Computed values

formula & space group & method & electron effective mass m$_{n}$* (density of states) [m₀] & effective DOS N$_{c}$ (T = 300 K) [per cm³] & energy difference between the first and second conduction bands [eV] & effective mass of a hole (m*$_{h}$) [m₀] & m*$_{DOS}$,h [m₀] & hole effective density of states (Nv) at 300 K [per cm³] \\
\hline
NpBaLiO$_{5}$ & C2/c & r2SCAN meta-GGA & 41 & 6.6e+21 & 0.00 & 2.1 & 2.5 & 9.7e+19 \\